With GFN1-xTB (tight binding), we obtain for GeSi2N4 in R3m (at 8 GPa) (remark: doubtful) a directional harmonic mean hole mass ⟨1/mh*⟩⁻¹ of 3.037 mₑ.

With PBEsol, we obtain for HfNiTi2Si4 in P4/mmm a ΔHf of -0.50 eV per atom.